Computed values

Within RPBE ΔSCF on r2SCAN+rVV10 geometries, a surface Ni atom (bonded to 4 Si, and to F of the adsorbate; 0.1 Å above the adsorbate-free surface's top heavy atom) beside intact adsorbed SF4 on NiSi(010) (clean surface, Pnma indexing, b = shortest axis) (surface coverage 0.89 nm⁻²) (remark: its lab check passed, but had no case like this; the thin slab distorts; the surface is metastable, as it has a lower form; its calibration, in a metal, may not carry over; at best metastable, as a reacted form is lower) is found to have a Ni 2p3/2 core-level binding energy (CLBE, Fermi-level reference, aligned to one measured peak) of 852.76 eV.